Computed values

compound, space group, case, method, remark, result
"fluorinated monoclinic HfO2(001), with 7.6 bridging F per nm²", -, "etch step HF(g) → F (on 1 Hf) + H (on 1 O) (HF splitting its H-F bond, starting over Hf and O), 1.06 nm² cell", rev-vdW-DF2//r2SCAN+rVV10, "not checked against measurements; the surface is metastable, as it has a lower form", reaction energy referenced to the separated reactants -1.43 eV
F occupying the oxygen site in underdense a-InGaZnO4 (ρ = 5.24 g cm⁻³), -, "at an O site originally bonded to Zn at 1.99 Å, Zn at 2.00 Å, In at 2.05 Å, In at 2.16 Å", DD-PBE0, "a learned potential made the glass; not checked against measurements; one site in one model; the ion has left its site, so it's more like an interstitial near a neutral vacancy", (-/+) level's depth below the conduction band minimum 0.30 eV
amorphous In-Ga-Zn-O (In:Ga:Zn = 1:1:2), -, "O atom (bonded to 2 In and 1 Ga; 3.21 Å from the defect) at an O vacancy holding one H (charge -1; as H on metal; the missing O was bonded to 2 In and 2 Zn; nearest metals In at 1.7 Å, Zn at 1.9 Å, Zn at 2.0 Å, Zn at 2.6 Å and Zn at 3.3 Å)", LAK on r2SCAN geometries, "such values missed their lab check; a learned potential made the glass; it may ionize in a larger cell; metals trap two of the electrons, and in HSE06 such forms are almost never as stable as charge +1; includes a lasting rearrangement of the glass", oxygen-17 quadrupolar coupling C_Q 2.94 MHz
"NH2/NH-terminated β-Si3N4(0001) (6.0 NH2 nm⁻², 6.0 NH nm⁻²)", -, "band of the N-C stretch of CH3 bonded to N (the 3rd highest in wavenumber of 3 such; 2 modes per cell) at the reacting site after the step N-H* + Hf(NEtMe)4 → N-Hf(NEtMe)3* + HNEtMe, 1.5 nm² cell", PBEsol, "not checked against measurements; the product may have lower forms; rough, from few k-points", "absolute IR intensity A per cell (E ∥ surface, both directions summed) 270 km/mol"
Rh atom inserted into amorphous Si3N4, -, "charge +3, mean over cells' lowest sites", r2SCAN, a learned potential made the glass; charge or spin leaves the guest in some cells; the guest binds to a flaw of the glass in some cells, atoms-in-molecules (AIM) charge on Rh 0.90 e; net magnetic moment (spin) 0.5 μ_B
amorphous Al2O3 with 7.2 OH per nm², -, "reaction O-H* + Ru(tmm)(CO)3 → O-Ru(CO)3(tmm·H)* (Ru(tmm)(CO)3 = tricarbonyl(trimethylenemethane)ruthenium) at a full inhibitor layer of acetylacetone (enol) (bound by Hacac + OH* → C5H7O2* + H2O; 3.6 per nm²), less one molecule per cell,, 1.11 nm² cell", optB88-vdW//r2SCAN+rVV10, not checked against measurements; one patch of a glass that a learned potential made; the slab has a lower form, adsorbed-product state energy with respect to the isolated reactants 0.07 eV
gas-phase reaction HfCl3Br → HfCl2Br + Cl, -, -, PBE0-D3(BJ), not checked against measurements, "bond dissociation enthalpy (BDE) at 298 K 499.3 kJ mol⁻¹; ΔS(298 K, 1 bar) for the reaction 142 J/(mol K)"
short-circuited Pt(001)/PbTiO3(001)/Pt(001) capacitor with a tetragonal P4mm film, -, "17 cation planes thick, ending in PbO, fcc Pt strained to fit the film, single domain, with Ba in place of all the outermost cations at its top interface, polarized toward the top interface", PBEsol with a finer k-mesh on r2SCAN+rVV10 geometries, "the same calculation in HSE06 missed its lab check; carriers spilled into the film in r2SCAN+rVV10, so barriers and fields reflect a pinned band edge, not the interface", n-type Schottky barrier with polarisation pointing away from the interface 1.02 eV; electron barrier Φe at the interface with positive bound polarization charge -0.08 eV; hole SBH at the interface on the tail side of the polarization vector 0.62 eV; Schottky barrier for holes ΦBp (P toward the contact) 1.72 eV
"MoCl5 adsorbed on hydroxylated wurtzite ZnO(10-10), with 3.0 terminal OH, 3.0 bridging OH and 3.0 H2O per nm²", -, "coverage 0.75 per nm², intact", rev-vdW-DF2//r2SCAN+rVV10, "not checked against measurements; at best metastable, as a reacted form is lower in r2SCAN+rVV10; a bond of the surface opens", E_ads (negative for stable adsorption) -2.34 eV
gas-phase WF5Cl fragmenting into WF5 and atomic chlorine, -, -, r2SCAN-D4//ωB97X-D3(BJ), not checked against measurements, ΔE_diss(0 K) 3.67 eV
"Pt (111), bare", -, "reaction butanal → C4H7O* + H* (by C-H scission), 1.07 nm² cell", r2SCAN+rVV10, its electronic state is in doubt, dTS(C–H) of the bond cleaved in the reaction 1.19 angstrom; lower limit of the transition-state imaginary frequency 46 1/cm; ΔZPE‡ relative to the separated reactants -0.05 eV
amorphous In-Ga-Zn-O (In:Ga:Zn = 2:1:2), -, "In atom (neighbours O at 2.18, 2.28, 2.34, 2.39, 2.40 and 2.46 Å; H at 1.90 Å; nearest metal Ga at 3.04 Å; 1.9 Å from the defect) at interstitial H (charge -1; as H on metal; nearest metals In at 1.9 Å, In at 2.0 Å, Zn at 3.1 Å, Zn at 3.2 Å and In at 3.3 Å)", r2SCAN, "such values missed their lab check, which had only other elements; a learned potential made the glass; the structure isn't a minimum in HSE06; usually not the lowest form at this charge", QCC C_Q for In-115 155 MHz; quadrupole asymmetry parameter η 0.65
bare Cu(111), -, "reaction HfCp(NMe2)3 → Hf(C5H5)(NMe2)2* + NMe2* (HfCp(NMe2)3 = (cyclopentadienyl)tris(dimethylamido)hafnium) at a full inhibitor layer of CF3COOH (bound by CF3COOH → C2O2F3* + ½ H2; 6.1 per nm²), less one molecule per cell,, 1.48 nm² cell", optB88-vdW//r2SCAN+rVV10, "not checked against measurements; a surface atom is drawn up, over an unknown barrier; from a constrained structure, not a true saddle; the adsorbed precursor is ionized, so this holds only at about one per cell; the inhibitors move aside, over an unknown barrier", activation barrier from the adsorbed state 1.42 eV
"W (110), bare", -, "reaction C2H5S* → C2H5* + S* at a full inhibitor layer of diethyl sulfide (bound by Et2S → C2H5S* + C2H5*; 2.7 per nm²), 1.48 nm² cell", r2SCAN+rVV10, this method missed its lab check on layers' densities and losses; the products may lie far above their lowest places, "energy change of reaction, with the products still adsorbed -0.90 eV"
AlAs, -, "Ru_i center, with the pure elements as reservoirs", HSE06, a lower state may be missing; a hybrid suits this metal reservoir poorly; not checked against measurements, energy of defect formation with the Fermi level at the gap centre 1.78 eV; stable charge state q at midgap EF 0.00 e; formation energy at the VBM for charge state +2 0.33 eV; formation energy at the VBM for charge state +1 0.80 eV; formation energy at the VBM for charge state 0 1.78 eV
H_i in a-In-Ga-Zn-O (In:Ga:Zn = 10:1:1), -, -, r2SCAN, "a learned potential made the glass; not checked against measurements; some of its traps are shallow in r2SCAN, and may ionise in a larger cell", SD over sites of E(OH beside 2 trapped e⁻) − E(hydride) at q = -1 0.35 eV
Ti, P63/mmc, "randomly placed P atoms on Ti sites, 6.2 per 100 lattice sites", PBEsol, "many defects may have changed form on relaxing; a cell changed shape, which a film might not allow", d_min(P–P) 3.06 angstrom; minimum interatomic distance r_min for P-Ti pairs 2.49 angstrom; d_min(Ti–Ti) 2.51 angstrom
Y2Ni12As7, "P-6, no. 174", r2SCAN structure, PBEsol, -, average carrier speed at the Fermi level 2.03 ×10⁵ m/s
rutile (TiO2), -, Au_i center, G0W0 from r2SCAN + r2SCAN relaxation energies, "a lower state may be missing; spin-orbit coupling matters here, and is left out; less sure for a partly filled d or f shell; the host's gap is unsure; not converged with the cell's size; not checked against measurements", (+/3+) level relative to the valence band maximum 1.66 eV
chlorine–rhenium neutral-atom pair in isolation, -, "lowest electronic state found, head-on collision, by centre-of-mass energy", scalar-relativistic r2SCAN, not checked against measurements, r_min(E = 300 eV) 0.827 angstrom; r_min(E = 1000 eV) 0.592 angstrom; r_min(E = 3000 eV) 0.4191 angstrom
reaction Ru(chd)(CO)3(g) + 6 AlH3(N(CH3)3)(g) → RuAl6(s) + C6H6(g) + 6 N(CH3)3(g) + 3 CO(g) + 10 H2(g), -, "chd: 1,3-cyclohexadiene", ωB97M-V with measured sublimation enthalpies and rev-vdW-DF2's formation energy of the solid, this method missed its lab check, heat of reaction at 298 K (ΔH) -0.10 eV
bixbyite In2O3, "Ia-3, no. 206", "Cu_i center, with the pure elements as reservoirs", r2SCAN with HSE06 band edges, a lower state may be missing; not checked against measurements, energy of defect formation with the Fermi level at the gap centre 1.02 eV; stable charge state q at midgap EF 2 e
a-SiO2 slab with 4.1 surface OH per nm², -, "reaction [C2H3O2]* + Hf(NEtMe)4 → NEtMe* + [C2H3O2]Hf(NEtMe)3 (Hf(NEtMe)4 = tetrakis(ethylmethylamido)hafnium) at a full inhibitor layer of acetic acid (bound by AcOH + OH* → C2H3O2* + H2O; 3.4 per nm²), less one molecule per cell,, 1.45 nm² cell, gas at 10 Pa", transition-state theory on rev-vdW-DF2//r2SCAN+rVV10, "not checked against measurements; from a constrained structure, not a true saddle; one patch of a glass that a learned potential made; the slab has a lower form; with estimated vibrations", log10(k/s⁻¹) from the adsorbed state at 250 °C 6.2
gas-phase dissociative ionization e⁻ + Rh(OMe)3 → Rh(OMe)2 + OCH3⁺ (rearranged) + 2 e⁻, -, -, ωB97M-V//ωB97X-D3(BJ), not checked against measurements, thermochemical onset at 0 K 9.20 eV
wurtzite AlN, P63mc, "vacancy of N next to interstitial H, charge +1, spin 1/2, about C1 symmetry, nucleus: Al with 1 H at 1.76 Å and 3 N at 1.84 to 1.88 Å, 3.37 Å from the atom with the most spin", r2SCAN on HSE06 geometries, this charge is never the stable one, quadrupole coupling constant CQ(²⁷Al) 16.1 MHz; net unpaired spin inside the atomic Voronoi polyhedron 0.011 electrons
Br⁻ formation via the gas-phase ion-pair process BiBr + e → Br⁻ + Bi⁺ + e, -, -, CCSD(T)//ωB97X-D3(BJ), not checked against measurements; an atom's spin-orbit lowering may be too small, thermochemical onset at 0 K 6.52 eV
"HfCl4 on the bare Y2O3(111) surface, bixbyite structure", -, "coverage 0.52 per nm², reacted: split into HfCl3 (on O and Y) and Cl (on Y), 1 Hf-Cl bond opened", RPBE-D3//r2SCAN+rVV10, not checked against measurements; other products may be lower, E_ads for reactive adsorption from the gas phase (negative if exothermic) -4.44 eV
"TiCl4 adsorbed on fluorinated MgO(111), with 13.1 bridging F per nm²", -, "coverage 1.09 per nm², intact", ωB97M-V//r2SCAN+rVV10, not checked against measurements, E_ads (negative for stable adsorption) -0.37 eV
"SF6 adsorbed on Ru(0001), with a full layer of H in fcc hollows", -, "coverage 0.99 per nm², intact", r2SCAN+rVV10, -, "Q_Bader(adsorbate), net -0.03 e; Φ(with adsorbate) − Φ(without adsorbate) -0.07 eV"
electron-impact dissociative attachment of ZrOCl gas forming ZrCl and O⁻, -, -, B2GP-PLYP-D3(BJ)//ωB97X-D3(BJ), not checked against measurements; a ground state's spin is unsure, thermochemical onset at 0 K 6.70 eV
amorphous In-Ga-Zn-O (In:Ga:Zn = 1:3:6), -, "Zn atom (neighbours O at 1.88, 1.89, 1.92 and 2.11 Å; nearest metal Ga at 2.95 Å; 2.75 Å from the defect) at an O vacancy (charge +2; the missing O was bonded to 1 Ga and 3 Zn; nearest metals Zn at 2.0 Å, Zn at 2.5 Å, Zn at 2.7 Å, Ga at 2.8 Å and Ga at 3.1 Å)", LAK on r2SCAN geometries, such values missed their lab check; a learned potential made the glass; includes a lasting rearrangement of the glass, ⁶⁷Zn quadrupole coupling constant (C_Q) 24.8 MHz; quadrupole asymmetry parameter η 0.59
the aqueous cleavage of the Si-O bond of Si(OH)3-OZr(OH)3 (a cluster model of a silicate of Zr) by F⁻, -, "3 further explicit waters, etchant at 1 mol/L, an alternative to the lowest path found, associative path", LC-ωPBE-D3(BJ)/SMD//B3LYP-D4, "this method missed its lab check; the metal has fewer neighbors than in many solids, so may react far more easily than its film; the metal may hold too few waters; forms with a further bridge, which can be much lower, were left out", activation free energy at 25 °C (largest rise from the reactants or any earlier minimum) 67.3 kJ mol⁻¹